First-principles data

With DFT (PBEsol), we obtain for a neutral As vacancy (V_As) (site 5 of 5) in triclinic AlIn6As5Sb2 (space group P1) (28 atoms per supercell, pure elements as reference) a formation energy E_f of 2.14 eV. With r2SCAN meta-GGA, we obtain for CsCl-type LaTl (space group Pm-3m) a lattice parameter along the a axis of 3.978 angstrom. Experimentally, LaTl (Pm-3m) has a = 3.91 Å (CsCl type). With HSE06 hybrid DFT, we obtain for a substitutional Sn impurity at the Al site (Sn_Al) in orthorhombic Al2NiSr (space group Cmcm) (1 out of 16) an average DOS within approximately ±0.4 eV of the Fermi level of 0.385 states/eV per atom. With PET-OMat-S (machine-learned potential), we obtain for Sm3YRh4 (space group Im-3m) a Voigt–Reuss–Hill shear modulus of 32.78 GPa, a VRH-averaged elastic modulus E of 88.60 GPa, an ω_max(Γ) of the simulation cell of 153.8 cm⁻¹, a ΔE_mix vs. Pm-3m SmRh and Pm-3m YRh of 3.983 meV/atom, a Voigt-Reuss-Hill Poisson ratio ν_VRH of 0.351 and a longitudinal wave velocity of the polycrystalline aggregate of 3.914 km/s. Calculations on Pt substituting for Rh in MgScRhZn (space group F-43m) (1 in 8) with r2SCAN meta-GGA yield a lattice parameter along the a axis of 6.428 angstrom, an average of the 8 shortest interatomic distances from the doping site of 2.793 angstrom and a lattice volume change on a per-atom basis of 0.328 %. Calculations on a (110) slab of orthorhombic GaAuCa2 (space group Amm2) (d_slab = 9.1 Å) with r2SCAN meta-GGA yield an average DOS within approximately ±0.2 eV of the Fermi level of 0.653 states/eV per atom. With PET-OMAD-S (machine-learned potential), we obtain for tetragonal AuZrGe2 (space group P4/nmm) a C44 of 61.05 GPa, a Voigt-Reuss-Hill Poisson ratio ν_VRH of 0.309, a longitudinal wave velocity of the polycrystalline aggregate of 4.367 km/s, a polycrystalline transverse sound velocity of 2.295 km/s and a θD^el of 293.6 K. Calculations on a (100) slab of orthorhombic lutetium scandium oxide (space group Pnma) (d_slab = 11.3 Å) with HSE06 hybrid DFT yield a computed Eg^dir of 4.625 eV. With PET-OMAD-S (machine-learned potential), we obtain for a substitutional In impurity at the Sn site (In_Sn) (site 5 of 6) in monoclinic Sn3Ge3Si (space group Cm) (1 out of 18) a substitution energy of 0.24 eV. Calculations on neutral interstitial Fr (Fr_i) in cubic InScFr2Cl6 (space group Fm-3m) (30 atoms per supercell, pure elements as reference) with SCAN+rVV10 (remark: doubtful: it includes the strain energy of another functional's geometry) yield a formation energy E_f of 1.39 eV. Calculations on a (110) slab of cubic InCuAgY (space group F-43m) (d_slab = 4.8 Å) with r2SCAN meta-GGA yield a mean nearest-neighbor separation of 2.778 angstrom, a z_max − z_min of the slab's atomic positions of 3.078 angstrom and a shortest interatomic distance of 2.703 angstrom. With HSE06 hybrid DFT, we obtain for a neutral W vacancy (V_W) (next to 2 Mo, 4 Ta and 2 W) in monoclinic Mo2W3Ta2 (space group C2/m) (28-site supercell) an average DOS within approximately ±0.4 eV of the Fermi level of 0.473 states/eV per atom. Calculations on a neutral In vacancy (V_In) in rhombohedral Al2GaInO6 (space group R-3) (40-site supercell) with DFT (PBEsol) yield a total magnetization of the cell of 3 μ_B and a maximum local spin moment of 0.270 μ_B. With optPBE-vdW, we obtain for a neutral Fe vacancy (next to 4 Fe and 4 Si) in Fe3Si (space group P4/mmm) (32-atom cell) an average DOS within approximately ±0.4 eV of the Fermi level of 0.841 states/eV per atom, a DOS spin polarization near EF of 16.33 %, a total magnetization of the cell of 29.04 μ_B and a maximum local spin moment of 2.355 μ_B. With DFT (PBEsol), we obtain for the (110) surface of Ir2Ni5Ga (space group Fmmm) (4.2 Å film) a vacuum work function of 5.23 eV. With MS-B86bl, we obtain for cubic MoC (space group Fm-3m) an average DOS within approximately ±0.4 eV of the Fermi level of 0.601 states/eV per atom. With TPSS, we obtain for Ge3C5 (space group Cm) a mh* (harmonic average over directions) of 0.406 m0. With PBEsol+U, we obtain for B20 CoSi (space group P213) a computed highest occupied to lowest unoccupied eigenvalue gap of 0.000 eV. With r2SCAN meta-GGA, we obtain for a neutral O vacancy (V_O) (3-fold site) in monoclinic MnCa2SbO6 (space group C2/m) (40 atoms per supercell, pure elements as reference) (remark: not the ground state) a formation energy E_f of 3.58 eV. Calculations on the (010) surface of Hg2Zn3S2Te3 (space group Imm2) (6.4 Å film) with HSE06 hybrid DFT yield an IP of 5.16 eV. With DFT-LDA, we obtain for neutral interstitial Sc (Sc_i) in monoclinic SnScF5 (space group C2/c) (28-site supercell) a total magnetization of the cell of 1 μ_B and a maximum local spin moment of 0.203 μ_B. Calculations on a substitutional Mg impurity at the Si site (Mg_Si) in tetragonal silicon(IV) oxide (space group I-42d) (1 out of 16) with PBEsol+D3(BJ) (remark: doubtful: it includes the strain energy of another functional's geometry) yield a substitution energy of 7.11 eV. Calculations on a (100) slab of orthorhombic BiInMg2 (space group Pmmn) (d_slab = 10.5 Å) with PBEsol+D3(BJ) (remark: doubtful: it includes the strain energy of another functional's geometry) yield a surface energy per unit area of 0.71 J m⁻². Calculations on a substitutional Na impurity at the Sr site (Na_Sr) in hexagonal Au4PdSr (space group P-6m2) (1 out of 6) with HSE06 hybrid DFT (remark: doubtful) yield an average DOS within approximately ±0.4 eV of the Fermi level of 0.187 states/eV per atom. With HSE06 hybrid DFT, we obtain for a substitutional Al impurity at the Zn site (Al_Zn) in cubic ZnMnCs2F6 (space group Fm-3m) (1 out of 4) (remark: doubtful: the moment doesn't fit the electron count, so bands are partly filled on this k-mesh) a computed widest DOS gap near the Fermi level EF of 4.314 eV, a computed highest occupied to lowest unoccupied eigenvalue gap of 0.000 eV, a total magnetization of the cell of 20 μ_B and a maximum local spin moment of 4.518 μ_B. With HSE06 hybrid DFT, we obtain for rhombohedral Co2Mn3Te6 (space group R-3) (remark: doubtful: the reference from which the result counts may be unsound) a ΔE_mix vs. R-3 Co5Te6 and R-3 Mn5Te6 of -105.8 meV/atom. With HSE06 hybrid DFT, we obtain for Fe9Se7S (space group F-43m) (remark: doubtful) a computed band gap Eg of 0.00 eV. With DFT-LDA, we obtain for a substitutional Ru impurity at the Ge site (Ru_Ge) (next to 3 Co and 6 Ti) in trigonal CoTiGe (space group P31m) (1 out of 9) an average DOS within approximately ±0.4 eV of the Fermi level of 0.916 states/eV per atom, a DOS spin polarization near EF of -3.72 %, a total magnetization of the cell of 4.519 μ_B and a maximum local spin moment of 0.814 μ_B. Calculations on a neutral I vacancy in ZrIBr2 (space group Cmcm) (32-atom cell) with r2SCAN+D3(BJ) (remark: doubtful: the cells may differ in a second way, such as a distortion that only some of them made, so their differences needn't come from the stated change) yield an average DOS within approximately ±0.4 eV of the Fermi level of 0.482 states/eV per atom. With HSE06 hybrid DFT, we obtain for a (100) slab of tetragonal AuNiPdTi (space group I-4m2) (d_slab = 5.8 Å) a computed band gap Eg of 0.00 eV. Calculations on Ga substituting for In in LaPd9In2 (space group P4/mmm) (1 in 4) with r2SCAN meta-GGA yield a substitution energy of 0.18 eV. Calculations on the (010) surface of TiNiGe (space group Pnma) (7.4 Å film) with rVV10 (remark: doubtful: it includes the strain energy of another functional's geometry) yield a surface energy per unit area of 2.18 J m⁻².